First-principles data

crystal, symmetry, method, result
TaMo3B2C2, Amm2, DFT-r2SCAN, net spin moment 0.0 μ_B/atom
MnCo3Al2 (110) surface, #123, RPBE, H adsorption energy (RPBE) -0.61 eV; ΔE_ads(N2) at the RPBE level -0.06 eV; ΔE_H* − ΔE_N2* from RPBE -0.55 eV